HSE06 gives rubidium tetrafluoroaluminate (space group Amm2) a calculated band gap Eg of 9.2 eV.
r2SCAN+rVV10 predicts that K2BeZnAs2 (space group Pmmn) (remark: without LO-TO splitting) has a top zone-centre optical mode of 548 cm⁻¹.
r2SCAN gives Hf6RuSn2 (space group P-62m) a formation energy per atom of -0.4 eV/atom.
r2SCAN+rVV10 gives Cs3TaSe4 (space group Pnma) a formation energy per atom of -1.4 eV/atom.